crystal & space group & method & modulus of the oxygen nuclear quadrupole coupling e²Qq/h [MHz] & highest pure quadrupole resonance frequency of oxygen [MHz] \\
\hline
C$_{10}$H$_{16}$Cl$_4$CoN$_6$O$_2$ & C2/c & r²SCAN+rVV10 & 8.47 & 2.43 \\